Simulation summary

[HSE06] ZrAsTe [Immm]: theoretical bandgap energy = 0.00 eV
[PBE] ZnMnFeF6 [C2/m]: theoretical bandgap energy = 0.21 eV
[HSEsol] RbMgAs [P4/nmm]: theoretical bandgap energy = 1.81 eV
[r2SCAN] V6IrPt [Pm-3]: theoretical bandgap energy = 0.00 eV
[HSE06] CsIBr [I4/mmm]: theoretical bandgap energy = 2.83 eV
[HSE06] orthorhombic sodium perchlorate: theoretical bandgap energy = 7.84 eV
[HSE06] Ba2AuScO4 [P4/mmm]: theoretical bandgap energy = 3.04 eV
[r2SCAN] Li6Fe3Sc5S14 [P3m1]: theoretical bandgap energy = 0.00 eV
[r2SCAN] YAgAl [Imm2]: theoretical bandgap energy = 0.00 eV
[an optimally tuned hybrid] NaCa4(BO3)3 [Ama2]: theoretical bandgap energy = 7.53 eV
[HSEsol] BaPb2Cl6 [Pnma]: theoretical bandgap energy = 4.87 eV
[HSE06] LiAl3Sb2Te2 [F-43m]: theoretical bandgap energy = 1.32 eV
[r²SCAN+rVV10] SrSbO2Cl [Cmmm]: theoretical bandgap energy = 2.75 eV
[HSEsol] Cu2MgHfTe4 [Cmm2]: theoretical bandgap energy = 0.28 eV
[r2SCAN] MnOF [I4_1/a]: theoretical bandgap energy = 1.37 eV
[HSE06] Na2SiN2 [Ibam]: theoretical bandgap energy = 3.65 eV
[HSE06] NaDyO2 [C2/c] (remark: 4f levels left out): theoretical bandgap energy = 5.92 eV
[PBE0] LiBaCl3 [R-3c]: theoretical bandgap energy = 7.13 eV
[HSE06] Ba2SnI6 [P-3m1]: theoretical bandgap energy = 2.09 eV
[r²SCAN+rVV10] ordered Rb0.5Li0.5F [I-42d]: theoretical bandgap energy = 7.31 eV
[HSE06] NaMn2AlO6 [C2/m]: theoretical bandgap energy = 3.53 eV
[HSE06] montroydite (mercury monoxide) [Pnma]: theoretical bandgap energy = 2.42 eV; vs observed: band gap = 2.19 eV (photoconductivity)
[HSE06] SrPt [Fm-3m]: theoretical bandgap energy = 0.41 eV
[HSE06] Li5AgAs2 [P-6m2]: theoretical bandgap energy = 0.06 eV